First-principles data

optB88-vdW//rev-vdW-DF2 predicts that Ta(HN(CH3)2)(N(CH3)2)4(NH) adsorbed on N-terminated ε-TaN(10-11) (remark: the same calculation in rev-vdW-DF2 missed its lab check) has a formation energy (against Ta(s), CH4(g), NH3(g) and H2(g)) of 4.35 eV.
HISS gives interstitial O in amorphous Ga-Zn oxide (Ga:Zn = 1:5) (at a site where it rests at charge 0 as a peroxide ion, with O bonded to Zn at 2.01 Å, Zn at 2.05 Å, Zn at 2.08 Å, and O bonded to Zn at 2.00 Å, Zn at 2.14 Å, Fermi level at the conduction band minimum, against ½O2) (remark: a learned potential made the glass; not checked against measurements, and a related check on crystals missed; a single hole may be bound too weakly; one site in one model; a lower form of another sort isn't counted) a formation energy (charge -1) of -0.13 eV.
optB88-vdW//rev-vdW-DF2 gives SiH3SiH2 adsorbed on Si-terminated tetragonal MoSi2(112) precovered with 12.1 O per nm² (1.24 nm² cell) (remark: the same calculation in rev-vdW-DF2 missed its lab check on clean surfaces; the surface itself rearranges; the layer has a lower arrangement that the search missed; may include a further rebuilding of the surface) a formation energy (against SiH4(g) and H2(g)) of -0.47 eV and a change in adsorption energy from the clean surface (positive if weaker) of 0.47 eV.
HSE06 (relaxed in HSE06) gives F interstitial in an amorphous Ga-Zn mixed oxide (Ga:Zn = 1:1 by moles of metal) (at a site where it rests at charge -1 as a fluoride ion, with F bonded to Zn at 1.97 Å, Ga at 2.05 Å, Zn at 2.43 Å, Fermi level at the conduction band minimum, against ½F2) (remark: a learned potential made the glass; not checked against measurements; one site in one model) a formation energy (charge -1) of -3.56 eV.
optB88-vdW//rev-vdW-DF2 predicts that Co(C<sub>2</sub>H<sub>4</sub>)Cl adsorbed on the Co (0001) facet (remark: the same calculation in rev-vdW-DF2 missed its lab check) has a formation energy (against Co(s), CH4(g), HCl(g) and H2(g)) of 0.58 eV.
DD-PBE0 gives an interstitially incorporated N<sub>2</sub> molecule in amorphous-phase InGaZnO<sub>4</sub> (at a site beside a void where it rests at charge 0 as an N2 molecule, with N bonded to no metal, and N bonded to no metal, Fermi level at the conduction band minimum, against N2 gas) (remark: a learned potential made the glass; not checked against measurements; without dispersion; one site in one model) a formation energy (charge 0) of 1.42 eV.
r²SCAN+rVV10//rev-vdW-DF2 predicts that cyclo[CCH<sub>2</sub>CH<sub>2</sub>CHCHCH<sub>2</sub>CHCH]* on Rh(211) (remark: the same calculation in rev-vdW-DF2 missed its lab check; the slab's lower magnetic state isn't used) has a formation energy (against CH4(g) and H2(g)) of 6.58 eV.
HSE06 (relaxed in HSE06) predicts that interstitial F in amorphous In-Ga-Zn oxide (In:Ga:Zn = 2:1:3) (at a site where it rests at charge -1 as a fluoride ion, with F bonded to Zn at 2.00 Å, Zn at 2.23 Å, Fermi level at the conduction band minimum, against ½F2) (remark: a learned potential made the glass; not checked against measurements; one site in one model) has a formation energy (charge -1) of -2.96 eV.
rev-vdW-DF2 gives star-C4 adsorbed on Ru(10-15) (star-C4: three bare carbon atoms around a fourth) (remark: this method missed its lab check) a formation energy (against CH4(g) and H2(g)) of 6.04 eV.
DD-PBE0 predicts that F on O's site in amorphous In-Ga-Zn oxide (In:Ga:Zn = 10:1:1) (at an O site originally bonded to Ga at 1.87 Å, In at 2.19 Å, In at 2.31 Å, Fermi level at the conduction band minimum, against ½F2 and ½O2) (remark: a learned potential made the glass; not checked against measurements; one site in one model) has a formation energy (charge +1) of -1.07 eV.
RPBE//rev-vdW-DF2 predicts that adsorbed N(CH<sub>3</sub>)<sub>2</sub> on NiAl(110) (mixed Al/Ni termination, Cl precoverage 7.5 nm⁻²) (0.94 nm² cell) (remark: the same calculation in rev-vdW-DF2 missed its lab check on clean surfaces) has a formation energy (against CH4(g), NH3(g) and H2(g)) of 3.28 eV and a change in adsorption energy from the clean surface (positive if weaker) of 0.66 eV.
rev-vdW-DF2 predicts that cyclo[CH(Si)CHCHCHCH]* on Si-terminated CoSi<sub>2</sub>(111) (remark: this method missed its lab check) has a formation energy (against SiH4(g), CH4(g) and H2(g)) of 4.91 eV.
DD-PBE0 predicts that O interstitial in an amorphous In-Ga mixed oxide (In:Ga = 1:2 by moles of metal) (at a site where it rests at charge 0 as a peroxide ion, with O bonded to Ga at 1.95 Å, In at 2.36 Å, and O bonded to Ga at 1.91 Å, In at 2.17 Å, Fermi level at the conduction band minimum, against ½O2) (remark: a learned potential made the glass; not checked against measurements, and a related check on crystals missed; one site in one model) has a formation energy (charge 0) of 1.33 eV.
DD-PBE0 predicts that F interstitial in an amorphous Ga-Zn mixed oxide (Ga:Zn = 2:1 by moles of metal) (at a site where it rests at charge -1 as a fluoride ion, with F bonded to Ga at 1.99 Å, Zn at 2.07 Å, Zn at 2.40 Å, Fermi level at the conduction band minimum, against ½F2) (remark: a learned potential made the glass; not checked against measurements; one site in one model) has a formation energy (charge -1) of -4.21 eV.
optB88-vdW//rev-vdW-DF2 gives HfI<sub>2</sub> adsorbed on the Hf/N-terminated HfN(100) surface (remark: the same calculation in rev-vdW-DF2 missed its lab check) a formation energy (against Hf(s), HI(g) and H2(g)) of -4.41 eV.
r²SCAN+rVV10//rev-vdW-DF2 gives N(ads) on Ir(111) with an existing NH coverage of 7.8 nm⁻² (1.03 nm² cell) (remark: the same calculation in rev-vdW-DF2 missed its lab check on clean surfaces) a formation energy (against NH3(g) and H2(g)) of 1.48 eV and a change in adsorption energy from the clean surface (positive if weaker) of 0.96 eV.
r²SCAN+rVV10//rev-vdW-DF2 gives SiOCH(CH2N(CH3)2)(CH3) adsorbed on Ni/Si-terminated NiSi(010) (axes b < a < c) (remark: the same calculation in rev-vdW-DF2 missed its lab check) a formation energy (against CH4(g), NH3(g), H2O(g), SiH4(g) and H2(g)) of 2.44 eV.
HSE06 (relaxed in HSE06) gives substitutional F on the O site in amorphous In-Ga-O (In:Ga = 1:1) (at an O site originally bonded to Ga at 1.85 Å, Ga at 1.88 Å, Ga at 2.04 Å, Fermi level at the conduction band minimum, against ½F2 and ½O2) (remark: a learned potential made the glass; not checked against measurements; one site in one model) a formation energy (charge -1) of 1.97 eV.
optB88-vdW//rev-vdW-DF2 gives SiClCH₃ adsorbed on Ru/Si-terminated CsCl-type RuSi(110) (remark: the same calculation in rev-vdW-DF2 missed its lab check) a formation energy (against CH4(g), SiH4(g), HCl(g) and H2(g)) of -1.64 eV.
rev-vdW-DF2 predicts that HCOO on Br/Mo(110) at an Br precoverage of 5.3 atoms/nm² (1.12 nm² cell) (remark: this method missed its lab check on clean surfaces; the layer rearranges into a higher form than its reference, and a lower one may exist) has a formation energy (against H2O(g), CH4(g) and H2(g)) of 0.43 eV and a change in adsorption energy from the clean surface (positive if weaker) of 0.58 eV.
PBEsol on r²SCAN geometries predicts that a neutral vacant silicon site (VSi) in orthorhombic titanium disilicide (space group Fddd) (rich limits set by the pure elements or spontaneous vacancies, ignoring other compounds) (remark: not checked against measurements) has a formation energy (Ti-rich) of 1.91 eV and a formation energy (Si-rich) of 2.91 eV.
r²SCAN+rVV10//rev-vdW-DF2 predicts that Ni(iPr-dad) adsorbed on Ni-terminated δ-Ni2Si(100) (axes b < a < c) (iPr-dad: 1,4-diisopropyl-1,4-diazabutadiene) (remark: the same calculation in rev-vdW-DF2 missed its lab check) has a formation energy (against Ni(s), CH4(g), NH3(g) and H2(g)) of 6.33 eV.
HISS predicts that an interstitial O<sub>2</sub> molecule in amorphous In-Ga-Zn oxide (In:Ga:Zn = 2:1:1) (at a site beside a void where it rests at charge 0 as a triplet O2 molecule, with O bonded to In at 2.54 Å, In at 2.57 Å, and O bonded to no metal, Fermi level at the conduction band minimum, against O2 gas) (remark: a learned potential made the glass; not checked against measurements, and a related check on crystals missed; without dispersion; one site in one model) has a formation energy (charge 0) of 1.58 eV and a formation energy (charge -1) of 0.25 eV.
rev-vdW-DF2 predicts that atomic Mo surface species on the Si-terminated (110) face of Mo<sub>3</sub>Si (remark: this method missed its lab check) has a formation energy (against Mo(s)) of 1.19 eV.